First-principles data

Formula & Space group & Functional & Density [g/cm³] & Energy above competing phases [meV/atom] & Cohesive energy [eV/atom] & States at Fermi level [per eV per atom] \\
\hline
GeMnSc & P$\bar{6}$2m & DFT (PBE) & 5.81 & 3 & 4.47 & 0.54 \\